When CsAsO2 (caesium metaarsenite) (Pbcm, no. 57) is calculated with r2SCAN+rVV10, the formation energy is -1.7 eV per atom. When the (001) surface of NaRuAs (P4/nmm) is calculated with r2SCAN+rVV10, the surface energy is 0.4 J/m². When Li3Ba4AgP2 (R3m, no. 160) is calculated with r2SCAN meta-GGA, the volume is 32 Å³ per atom. We ran PBEsol on Ru: the Ru(0001) surface with 1 C and 3 O added, structure b85374 and found that its energy from the start is -0.57 eV.